Simulation summary

a Ge vacancy near the interface of GeO2 on Ge(001) (2.1 Å into the Ge from interface 1, at a site bonded to 4 Ge) was studied in HSE06 (remark: one site in one model; one charge is only metastable; the defect moves or rebonds away from this site; includes a wider rearrangement of the stack; its rebonding leaves an atom further out short of a bond; not converged with the cell's size; this method missed its lab check), where its thermodynamic transition level ε(-2/-4) relative to the Ge valence band maximum equals 1.13 eV, its EC − Et (-2/-4, Ge) equals -0.46 eV, its -2/-4 CTL referenced to the VBM of amorphous GeO₂ equals 4.67 eV and its separation between the amorphous GeO₂ conduction-band edge and the -2/-4 trap level, EC − Et equals 0.52 eV.

an O vacancy near the interface of HfO2 on Ge(001) (0.2 Å into the amorphous HfO2 from interface 2, the lower (001) face of Ge against HfO2, at a site bonded to 2 Ge + 1 Hf) was studied in HISS (remark: one site in one model; one charge is only metastable; includes a wider rearrangement of the stack; the carrier is trapped on other atoms nearby; the same calculation in HSE06 missed its lab check), where its thermodynamic transition level ε(+1/0) relative to the Ge valence band maximum equals -0.87 eV.

oxygen vacancy near the Al₂O₃/Ge(001) interface (6.0 Å inside amorphous Al₂O₃ from interface 1 between Al₂O₃ and the upper (001) surface of Ge, 3-fold Al-coordinated site) was studied in TASK (remark: one site in one model; one charge is only metastable; includes a wider rearrangement of the stack; not converged with the cell's size; a lower structure may be missing; the same calculation in HSE06 missed its lab check), where its thermodynamic transition level ε(+2/+1) relative to the Ge valence band maximum equals 3.67 eV and its thermodynamic transition level ε(+2/0) relative to the Ge valence band maximum equals 2.49 eV.